compound; space group; case; method; remark; surface energy [J/m2]
Sr2LuNbO6 double perovskite; -; (010) facet, 5.8 Å film; r²SCAN; -; 1.16
Na2LiRhH6; Fm-3m; (110) surface, 7.6 Å film; LDA; doubtful: it includes the strain energy of another functional's geometry; 0.64
Sc3Ru2Ga; P4/mmm; (110) surface, 9.1 Å film; r²SCAN; -; 1.86
KScRu2O6; No. 44; (100) facet, 8.4 Å film; BEEF-vdW; doubtful: it includes the strain energy of another functional's geometry; 0.96